DFT results

When PF$_{3}$(ads) on Mo(110) (1.12 nm² cell) is calculated with optB88-vdW//rev-vdW-DF2, the mean adsorption energy (per adsorbate, negative for favorable adsorption) at a surface density of 0.9 nm⁻² is -1.53 eV, the mean adsorption energy (per adsorbate, negative for favorable adsorption) at a surface density of 1.8 nm⁻² is -1.56 eV, the mean adsorption energy (per adsorbate, negative for favorable adsorption) at a surface density of 2.7 nm⁻² is -1.56 eV, the mean adsorption energy (per adsorbate, negative for favorable adsorption) at a surface density of 3.6 nm⁻² is -1.57 eV, the mean adsorption energy (per adsorbate, negative for favorable adsorption) at a surface density of 4.5 nm⁻² is -1.57 eV and the mean adsorption energy (per adsorbate, negative for favorable adsorption) at a surface density of 5.3 nm⁻² is -1.47 eV.
When CH$_{3}$(ads) on Ir(111) (1.03 nm² cell) is calculated with rev-vdW-DF2 (remark: at best metastable in rev-vdW-DF2; a forced packing, past saturation), the mean adsorption energy (per adsorbate, negative for favorable adsorption) at a surface density of 13.6 nm⁻² is -0.93 eV.